First-principles data

Au2BaKSb2 (P-3m1, #164) by r2SCAN meta-GGA -> resistivity at 300 K 22 μΩ cm
Ni6MoTi (P-6m2, #187) by DFT (PBEsol) -> resistivity at 300 K 22 μΩ cm
Y4CS3 (I4/mmm, #139) by r2SCAN meta-GGA -> resistivity at 300 K 26 μΩ cm
NbSe (P-6m2, #187) by DFT (PBEsol) -> resistivity at 300 K 21 μΩ cm
Hg2MgY (Fm-3m, #225) by r2SCAN meta-GGA -> resistivity at 300 K 11 μΩ cm
Ag5Mg (P-3m1, #164) by DFT (PBEsol) -> resistivity at 300 K 3 μΩ cm
Zr2GeSiTe2 (P-4m2, #115) by DFT (PBEsol) -> resistivity at 300 K 30 μΩ cm
B2 HgCa by DFT (PBEsol) -> resistivity at 300 K 11 μΩ cm